Task: estimate the ωB97M-V/SMD//B3LYP-D4 result for the transition state of the second step of aqueous silicon–nitrogen bond cleavage by HF in the silicon nitride model compound Si(NH$_2$)(OH)$_2$–NH$_2$ (3 further explicit waters, etchant at 1 mol/L, associative path; at this point: Si-N breaks).
Answer: Wiberg bond index of the Si–N bond to the leaving group 0.09, IAO atomic charge at the Si centre 1.94 e and leaving N atom charge (IAO) -0.86 e

Task: estimate the ωB97M-V/SMD//B3LYP-D4 result for the third transition state in the aqueous cleavage of the Si-N bond of SiH3-NHSiH3 (a cluster model of hydrogen-rich nitride or polysilazane) by water (3 further explicit waters, in pure water, associative path; at this point: Si-N breaks and Si-O breaks) (remark: a structure keeps a stray imaginary mode).
Answer: Wiberg bond index of the Si–N bond to the leaving group 0.53, IAO atomic charge at the Si centre 1.00 e and leaving N atom charge (IAO) -0.94 e

Task: estimate the ωB97M-V/SMD//B3LYP-D4 result for the first intermediate in the aqueous cleavage of the Si-N bond of SiCl(OH)2-NHSiH3 (a cluster model of nitride with leftover Cl) by water (helped by H3PO4) (3 further explicit waters, etchant at 1 mol/L, associative path; at this point: adduct).
Answer: Wiberg bond index of the Si–N bond to the leaving group 0.71, IAO atomic charge at the Si centre 1.75 e and leaving N atom charge (IAO) -1.16 e

Q: What does ωB97M-V/SMD//B3LYP-D4 give for the fourth transition state in the aqueous cleavage of the Si-N bond of Si(OSiH3)3-NHSiH3 (a cluster model of silicon oxynitride) by F⁻ (3 further explicit waters, etchant at 1 mol/L, associative path; at this point: Si-N breaks)?
A: The Wiberg bond index of the Si–N bond to the leaving group is 0.11, the IAO atomic charge at the Si centre is 1.86 e and the leaving N atom charge (IAO) is -0.99 e.